Calculated properties

[ωB97M-V/SMD//B3LYP-D4 with no outer waters] aqueous [Hg(NH3)6]²⁺, octahedral, singlet: HOMO energy = -9.411 eV, LUMO energy (may be a diffuse state) = 0.461 eV, continuum solvation energy = -729.2 kJ/mol, dipole moment (about the center of mass) = 0.01 D
[HSE06 hybrid DFT] beta-gallium oxide, Rh_Ga, in its lowest form at each charge (remark: not checked against measurements): relaxation volume (charge +1, Fermi level at the valence band top) = 1.1 Å³, relaxation volume (charge +1, Fermi level at the conduction band bottom) = 8.5 Å³